Calculated properties

a-InGaZnO4 (low density, 4.75 g/cc), O atom (bonded to 1 In and 2 Ga at 1.83 to 2.29 Å), defect-free, quenched sample 8 by r2SCAN with semicore states (remark: such values missed their lab check; a learned potential made the glass) → C_Q(¹⁷O) -4.93 MHz